Simulation summary

Task: estimate the rev-vdW-DF2//r2SCAN+rVV10 result for the reaction HCl(g) → HCl(surface, split or whole) on OH-terminated a-SiO2 with 5.5 HCl/nm² adsorbed (rearranged structure) (in-plane supercell area: 1.45 nm2) (remark: not checked against measurements; a rebuilt layer, which a real surface needn't reach; one patch of a glass that a learned potential made).
Answer: average reaction energy from zero to this coverage -0.41 eV and ΔEr averaged over the coverage interval starting at 4.1 nm⁻² and ending at this coverage -0.24 eV

Q: What does B2GP-PLYP-D3(BJ)//ωB97X-D3(BJ) give for the reaction NbF2Cl(g) + e⁻ → NbF2⁻(g) + Cl(g) (remark: not checked against measurements)?
A: The reaction threshold energy from thermochemistry at 0 K is 3.37 eV.

Q: What does HSE06 give for an interstitial hydrogen atom (H_i) in rutile O2Sn (most stable configuration of each charge state) (remark: not checked against measurements)?
A: The charge-state +1 relaxation volume, Fermi level pinned to the valence band edge is 2.1 Å^3, the ΔV_rel (q = +1, EF = EC) is 10.9 Å^3, the formation energy shift per percent of tensile biaxial (001) strain, q = +1, at EF = EV is -33 meV/%, the dE_f/dε for uniaxial stress ∥ [100] (ε > 0 in tension, q = +1, EF = E_VBM, min. over orientations) is -35 meV/% and the max. dE_f/dε over orientations (uniaxial stress ∥ [100], tensile ε > 0, q = +1, EF = E_VBM) is 21 meV/%.

Q: What does LAK with a full core hole on r2SCAN geometries give for an O atom (of a hydroxyl; neighbours Ga at 1.88 Å (which has 4 O), Zn at 1.93 Å (4 O); H at 1.005 Å; 1.0 Å from the defect) at interstitial H (charge +1; as a hydroxyl; nearest metals Ga at 2.5 Å, Zn at 2.5 Å, Zn at 2.9 Å, In at 3.1 Å and In at 3.4 Å) in InGaZnO4 (amorphous, low density, 5.24 g/cm³) (remark: such values missed their lab check; a learned potential made the glass)?
A: The O K-edge XANES onset shift (same atom, with defect minus without) is 1.94 eV and the O K-edge absorption centroid shift relative to the same atom without the defect is 0.97 eV.

Q: What does RPBE//rev-vdW-DF2 give for a (10-10)-oriented surface of Si2V in P6222 (outer planes as cut: Si/V2/Si/Si2 at depths of 0.0/0.7/1.4/2.0 Å) (remark: not checked against measurements)?
A: The E_surf (at mid-range chemical potentials) is 2.39 J/m².

Q: What does r2SCAN+rVV10 give for the band of the N-H stretch of NH bonded to Hf and Si (one mode per cell) at the reacting site after the step N-H* + HfCl4 → N-HfCl3* + HCl on NH2/H-terminated Si(100)-(2×1) (one of each per dimer, all NH2 on the same side of the dimer row) (slab model with a cell area of 1.2 nm²) (remark: the product may have lower forms)?
A: The average bond length for the stretching mode is 1.021 angstrom and the longitudinal interatomic force constant (Cartesian IFC) of the bond is 39.5 eV/Å².

Task: estimate the r2SCAN+rVV10 result for polar orthorhombic (space group No. 29) Hf0.5Zr0.5O2 co-substituted with La (6.25% of cation sites) and Si (3.12% of cation sites) plus compensating O-site vacancies (1.56% of O sites) (fully relaxed, single Zr15Hf14La2SiO63 SQS).
Answer: Z*(La), mean 4.30 e, Z*(Hf), mean 5.20 e, Z*(Zr), mean 5.31 e, Z*(Si), mean 3.61 e and Z*(O), mean -2.62 e

Task: estimate the r2SCAN+rVV10 result for the reaction MoO2Cl2 → MoO2Cl* + Cl* on bare tetragonal W2N(001), of the β-Mo2N type (1.46 nm² cell) (remark: the slab has a lower form).
Answer: dTS(Mo–Cl) of the bond cleaved in the reaction 3.32 angstrom, lower limit of the transition-state imaginary frequency 94 cm⁻¹ and zero-point vibrational energy (ZPVE) correction to the transition-state energy vs separated reactants 0.02 eV

Task: estimate the r2SCAN result for wurtzite Al0.75Sc0.25N carrying Zn on the cation sublattice at 4.17% site occupancy and O on the anion sublattice at 4.17% site occupancy (stress-free, one Al34Sc12Zn2N46O2 SQS, homogeneous ferroelectric reversal along the path through the layered-hexagonal nonpolar reference) (remark: not checked against measurements).
Answer: polarization switching barrier 142.3 meV per formula unit and ΔE(reversed − initial), same dopant site occupancy 9.9 meV per formula unit

Q: What does rev-vdW-DF2 give for SiFN(CH3)2(ads) → N(CH3)2(ads) + SiF(ads) on TaSi2(10-12) with Si termination?
A: The N-Si bond length in the transition state (breaking bond) is 2.52 angstrom, the modulus of the imaginary harmonic frequency of the transition structure on a rigid slab is 98 cm⁻¹, the net adsorbate charge at the transition state from Bader analysis is -0.82 e and the ZPE correction to the forward barrier is -0.04 eV.

Q: What does r2SCAN+rVV10 give for the band of the wag of NH2 bonded to two Si (one mode per cell) at the reacting site before the step N-MoF5* + N2H4 → N-MoF4(NHNH2)* + HF (earlier: MoF6 binds at N-H and loses F as HF; one surface proton had also moved) on β-Si3N4(0001) with 6.0 NH2 and 6.0 NH per nm² (1.5 nm² cell) (remark: such values missed their lab check in r2SCAN+rVV10)?
A: The harmonic vibrational frequency is 1259 cm⁻¹ and the harmonic frequency with H replaced by D is 972 cm⁻¹.

Task: estimate the B2GP-PLYP-D3(BJ)//ωB97X-D3(BJ) result for the gas-phase dissociative electron attachment e⁻ + MgEt(NH2) → MgEt⁻ + NH2 (remark: not checked against measurements).
Answer: reaction threshold energy from thermochemistry at 0 K 2.75 eV

Task: estimate the r2SCAN+rVV10 result for a pseudomorphic Co overlayer on Ag(110) (remark: this method missed its lab check on wetting).
Answer: binding energy per atom of the first monolayer relative to free atoms (positive = bound) 3.61 eV and energy of the substrate-capped first monolayer relative to the uncapped overlayer, per film atom -0.15 eV

Task: estimate the ωB97M-V/C-PCM//B3LYP-D4 result for the aqueous cleavage of the Si-H bond of Si(GeH3)(OH)2-H (a cluster model of SiGe) by HF (3 further explicit waters, etchant at 1 mol/L, associative path) (remark: this method missed its lab check; the change with temperature is unreliable).
Answer: log₁₀(k_TST/s⁻¹) per bond (80 °C, [etchant] = 1 M) 1.2

Q: What does HSE06 ΔSCF give for an O atom (bonded to 1 H at 0.98 Å and 2 Al at 1.82 to 1.91 Å; bonded to the added H; 1.8 Å into the amorphous Al2O3 from the interface) at an O vacancy with added 2 H (charge +4; 1.6 Å into the amorphous Al2O3 from the interface) in a stack of amorphous Al2O3 on amorphous InGaZn4O7 (remark: atoms' shifts narrowly missed their lab check; one small model of the interface; includes a wider rearrangement of the stack; atoms move off their sites; the passivant doesn't stay bonded at the defect; includes this model's interface dipole)?
A: The EB − ⟨EB⟩ for O 1s (average taken inside the amorphous InGaZn4O7 without the defect) is 3.74 eV.

Q: What does r2SCAN+rVV10 give for a surface Ru atom (bonded to H and 9 Ru, and to C of the adsorbate; 1.2 Å below the adsorbate-free surface's top heavy atom) beside reacted AlMe3 (split into C2H6Al (on O and Ru) and CH3 (on Ru)) on Ru(0001) surface with a 1/4 ML p(2×2) oxygen adlayer in hcp hollow sites (adsorption density 0.99 nm⁻²) (remark: other products may be lower)?
A: The Ru-H bond distance is 1.95 angstrom, the minimum Ru–Ru bond length is 2.57 angstrom, the maximum bond distance r_max(Ru–Ru) is 2.72 angstrom and the distance from surface Ru to the bonded C atom of the adsorbate is 2.31 angstrom.

Q: What does HSE06 give for O vacancy in amorphous In–Ga–Zn–O with a cation ratio In:Ga:Zn of 5:1:6 (site-averaged (3 sites), O site coordinated by 1 In + 3 Zn, EF = E_CBM, reference ½O2) (remark: a learned potential made the glass; not checked against measurements)?
A: The ΔEf (charge +2) is 2.97 eV.

Q: What does r2SCAN+rVV10 give for tris(N,N'-diisopropylformamidinato)yttrium adsorbed on bare Cu(111) (molecular adsorption, coverage 0.67 nm⁻²) (remark: this method missed its lab check)?
A: The adsorption energy (negative if bound) is -1.77 eV.

Q: What does ωB97M-V//r2SCAN+rVV10 give for the reaction BH3(g) → BH2* + H* (dissociative adsorption; BH2 goes to the Ge atom and H to the Si atom) at the two atoms of one dimer (bare Si and bare Ge) on otherwise H-terminated Si(001)-(2×1) (2.36 nm² simulation cell) (remark: r2SCAN+rVV10 missed its lab check on barriers; other bonds change too)?
A: The reverse activation barrier Ea(rev) is 0.22 eV.

Q: What does one-shot HSE06 on r2SCAN+rVV10 orbitals and geometries give for an m-Hf0.5Zr0.5O2 (010) slab in vacuum (P21/c, 6 cation layers) (hafnium planes alternating with zirconium planes, each surface having 2 oxygen atom(s) per 27 Å² cell replaced with 2 fluorine atoms apiece) (remark: this method missed its lab check; the k-mesh can miss a band edge)?
A: The ionisation potential from the bulk valence band maximum averaged over the two faces is 9.79 eV.

Task: estimate the ωB97M-V//ωB97X-D3(BJ) result for the electron-induced heterolytic cleavage MoHCl3 → MoHCl2⁺ + Cl⁻ in the gas phase (remark: not checked against measurements).
Answer: reaction threshold energy from thermochemistry at 0 K 9.07 eV

Q: What does ωB97M-V//ωB97X-D3(BJ) give for the gas-phase reaction CH3C(O)OH + SiH(NH2)3 → H2 + Si(NH2)3(OC(O)(CH3)) (second reactant: a molecular model of a hydride on nitride; surface modeled: silicon nitride)?
A: The Eckart tunneling correction factor for the highest transition state at 100 °C is 1, the Eckart tunneling correction factor for the highest transition state at 200 °C is 1, the Eckart tunneling correction factor for the highest transition state at 300 °C is 1 and the Eckart tunneling correction factor for the highest transition state at 400 °C is 1.

Q: What does rev-vdW-DF2//r2SCAN+rVV10 give for the reaction Hf(NMe2)4 → HfC8H24N4(H)* (in which the surface's O-H bond parts, with what it took from the surface in brackets; Hf(NMe2)4 = tetrakis(dimethylamido)hafnium) at a full inhibitor layer of 1,3-dimethylimidazol-2-ylidene (bound by IMe + H* → C5H9N2*; 0.8 per nm²) on amorphous HfO2 with 6.7 OH per nm² (1.19 nm² cell) (remark: not checked against measurements; crowded by its periodic images; one patch of a glass that a learned potential made)?
A: The transition-state energy relative to the adsorbed state is 0.57 eV.

Q: What does harmonic transition-state theory on RPBE//rev-vdW-DF2 give for the reaction MoCp(NH)* → MoCpN* + H* on Mo/N-terminated β-Mo2N(001)?
A: The log10 k_fwd (s⁻¹) at 200 °C is 1.8, the log10 k_fwd (s⁻¹) at 300 °C is 3.9, the log10 k_fwd (s⁻¹) at 400 °C is 5.3 and the lg(k_rev/s⁻¹) at 300 °C, site-normalised, unit coverages is 6.6.

Q: What does PBEsol give for a free-standing 1.06 nm thick (10-10) film of Co in P63/mmc (10 atomic layers, both faces Co-terminated and cut 0.71 Å above the next layer, 300 K, current along [0001]) (remark: not checked against measurements)?
A: The ballistic Landauer conductance per width is 14.2 G₀/nm, the ballistic conductance per unit area is 1.03 ×10¹⁵ S/m², the ratio of ballistic conductance per cross-sectional area to that of the bulk is 0.746, the conductivity ratio σ/σ_bulk assuming equal, constant relaxation times is 0.652 and the majority-spin fraction of the ballistic conductance is 38 %.

Task: estimate the LAK on r2SCAN geometries result for a Ga atom (bonded to 4 O at 1.81 to 1.89 Å) (the lower in coupling of 2 such) in amorphous In-Ga-Zn oxide (In:Ga:Zn = 1:1:2) (defect-free, quenched sample 1) (remark: such values missed their lab check; a learned potential made the glass).
Answer: nuclear quadrupole coupling constant C_Q of ⁷¹Ga 13.9 MHz

Q: What does B2GP-PLYP-D3(BJ)//ωB97X-D3(BJ) give for the gas-phase dissociation Ir(Me-amd)(CO)2 → Ir(Me-amd)(CO) + CO (Me-amd: N,N'-dimethylacetamidinato) (remark: not checked against measurements)?
A: The bond strength (BDE, 0 K) is 3.00 eV.

Q: What does PBE0-D3(BJ)//ωB97X-D3(BJ) give for the gas-phase abstraction NbF5 + SiH3 → NbF4 + SiH3F (remark: the same calculation in ωB97M-V missed its lab check on activation energies)?
A: The doublet TS enthalpy relative to isolated reactants (T = 298 K) is -4.1 kJ/mol.

Q: What does r2SCAN give for an O atom (bonded to 3 In and 1 Zn; 3.80 Å from the defect) at an O vacancy holding two H (charge +2; as one H on metal and a hydroxyl; the missing O was bonded to 2 In and 1 Zn; nearest metals In at 2.0 Å, In at 2.1 Å, Zn at 2.3 Å, In at 3.2 Å and Zn at 3.3 Å) in amorphous indium gallium zinc oxide with an atomic ratio of In:Ga:Zn = 5:1:3 (remark: such values missed their lab check; a learned potential made the glass)?
A: The ¹⁷O C_Q is -2.38 MHz and the ηQ is 0.64.

Task: estimate the rev-vdW-DF2 result for the reaction Mo(CH2CHCH2)Cp(CO)2* → Mo(CH2CHCH2)Cp(CO)* + CO* on Mo(321) (remark: this method missed its lab check; the barrier may be far too high, as the path may not begin at the reactant's lowest pose).
Answer: forward barrier Ea,fwd, referenced to the adsorbed reactant 1.58 eV and transition-state energy relative to the gas-phase reactant -4.10 eV

Q: What does rev-vdW-DF2 give for Al(CH3)3 adsorbed on Al-terminated θ-CuAl2(001) precovered with 1.6 acac per nm² (1.83 nm² cell, acac: acetylacetonate) (remark: the surface itself rearranges)?
A: The max. Al-C bond length (adsorbate) is 2.00 angstrom.

Q: What does ωB97X-D3(BJ) give for gaseous Ti(GeH3)Cl3 (name: trichloro(germyl)titanium)?
A: The Ti–Ge interatomic distance is 2.540 angstrom, the Ti–Cl interatomic distance (central atom to ligand) is 2.167 angstrom, the ∠Cl–Ti–Cl is 118 degrees and the Cl–Ti–Ge valence angle is 98 degrees.